Computed values

compound & symmetry & functional & result \\
\hline
Na2Cu2Te3 & C2/m & r2SCAN+rVV10 & mean atoms-in-molecules (AIM) charge on Na 0.84 e; mean atoms-in-molecules (AIM) charge on Cu 0.20 e; mean atoms-in-molecules (AIM) charge on Te -0.69 e \\
monoclinic In$_3$NaK$_2$I$_6$ & C2/m & r2SCAN+rVV10 & mean atoms-in-molecules (AIM) charge on K 0.82 e; mean atoms-in-molecules (AIM) charge on Na 0.87 e; mean atoms-in-molecules (AIM) charge on In 0.64 e; mean atoms-in-molecules (AIM) charge on I -0.74 e \\
orthorhombic Bi$_4$PtPdSr$_2$ & Amm2 & r2SCAN+rVV10 & mean atoms-in-molecules (AIM) charge on Sr 1.43 e; mean atoms-in-molecules (AIM) charge on Pd -0.71 e; mean atoms-in-molecules (AIM) charge on Pt -1.07 e; mean atoms-in-molecules (AIM) charge on Bi -0.27 e \\
tetragonal Ga$_4$Ir$_3$RuY$_2$ & P$\bar{4}$m2 & r²SCAN & mean atoms-in-molecules (AIM) charge on Y 1.85 e; mean atoms-in-molecules (AIM) charge on Ru -0.78 e; mean atoms-in-molecules (AIM) charge on Ir -1.49 e; mean atoms-in-molecules (AIM) charge on Ga 0.39 e \\
monoclinic C$_{14}$H$_{10}$MnN$_6$O$_4$ & Cc & r2SCAN+rVV10 & mean atoms-in-molecules (AIM) charge on Mn 1.56 e; mean atoms-in-molecules (AIM) charge on C 0.36 e; mean atoms-in-molecules (AIM) charge on O -1.27 e; mean atoms-in-molecules (AIM) charge on N -0.55 e; mean atoms-in-molecules (AIM) charge on H 0.17 e \\
orthorhombic Ir$_2$CoCr & Amm2 & r²SCAN & mean atoms-in-molecules (AIM) charge on Cr 1.01 e; mean atoms-in-molecules (AIM) charge on Co 0.25 e; mean atoms-in-molecules (AIM) charge on Ir -0.63 e \\
tetragonal InCu$_2$Ti$_2$ & P4/mbm & r²SCAN & mean atoms-in-molecules (AIM) charge on Ti 1.29 e; mean atoms-in-molecules (AIM) charge on Cu -1.10 e; mean atoms-in-molecules (AIM) charge on In -0.39 e \\
hexagonal Zn$_6$ZrSc$_2$ & P6/mmm & r²SCAN & mean atoms-in-molecules (AIM) charge on Sc 1.52 e; mean atoms-in-molecules (AIM) charge on Zr 1.36 e; mean atoms-in-molecules (AIM) charge on Zn -0.73 e \\